First-principles data

Task: estimate the r2SCAN+rVV10 result for a single Pt adatom on bare β-Si3N4(0001) (remark: the surface is metastable, as it has a lower form).
Answer: d(ad–N), shortest, most stable site 2.14 Å, adatom z coordinate at its ground-state site, with the clean surface's topmost atom at z = 0 0.17 Å, atoms-in-molecules (AIM) charge at the lowest-energy site -0.15 e and adatom local spin magnetic moment, magnitude, by Hirshfeld analysis at the energetically most favorable site 0.00 μ_B

Task: estimate the r2SCAN+rVV10 result for a Pt monomer on bare AlN(10-10).
Answer: d_min(adatom–N) at the saddle point of the lowest-energy hopping path 2.19 Å, transition-state height above the clean surface's topmost atom, for the lowest-barrier hop 1.62 Å, Bader charge at the saddle point of the lowest-barrier hop -0.55 e and abs(m_s) of the adatom from Hirshfeld partitioning, saddle point of the lowest-barrier hop 0.07 μ_B